With r2SCAN+rVV10, we obtain for a Si atom (in Cl4Si2; bonded to Cl and Si, and to 3 N of the surface) of reacted Si2Cl6 (split into Cl4Si2 (on N and Si) and 2 × Cl (on Si)) on bare β-Si3N4(0001) (coverage 0.67 per nm²) (remark: the surface is metastable, as it has a lower form; other products may be lower) a bonded Si–Cl distance of 2.22 Å, a Si-Si bond distance of 2.34 Å, a shortest Si–N_surf bond distance of 1.81 Å, a max. Si-N bond length (adsorbate-substrate) of 2.05 Å and a vertical distance above the highest heavy atom of the adsorbate-free surface of 0.3 Å.